With r2SCAN+D3(BJ), we obtain for the (10-10) facet of Ti4Ru (R-3m, no. 166) (8.9 Å thick layer) a density of states within about 0.2 eV of the Fermi level of 1.077 states/eV per atom. Calculations on the (110) facet of Ti5NbCo4 (P4/mmm, no. 123) (4.2 Å thick layer) with BEEF-vdW yield a density of states within about 0.2 eV of the Fermi level of 1.119 states/eV per atom and a largest spin moment on one atom of 0.050 μB. With DFT (PBEsol), we obtain for the (001) facet of χ-Fe5C2 (9.7 Å thick layer) a density of states within about 0.2 eV of the Fermi level of 0.925 states/eV per atom, a spin polarisation near the Fermi level of -26.89 % and a largest spin moment on one atom of 2.503 μB. With WC, we obtain for the (100) facet of Ta3Mo (Pmma, no. 51) (11.5 Å thick layer) a density of states within about 0.2 eV of the Fermi level of 1.133 states/eV per atom.